Computed values

- orthorhombic nickel monosilicide (Pnma): PBEsol (remark: doubtful: it includes the strain energy of another functional's geometry) formation energy from the elements -0.58 eV/atom; vs lab value: formation enthalpy = -85.3 kJ/mol (298 K)
- LiAgBi2O6 (R3): SevenNet-l3i5 (machine-learned potential) formation energy from the elements -0.89 eV/atom
- trigonal W2Si3C5 (P3m1): PBEsol formation energy from the elements 0.20 eV/atom
- orthorhombic tungsten monophosphide: r²SCAN (remark: doubtful: it includes the strain energy of another functional's geometry) formation energy from the elements -0.38 eV/atom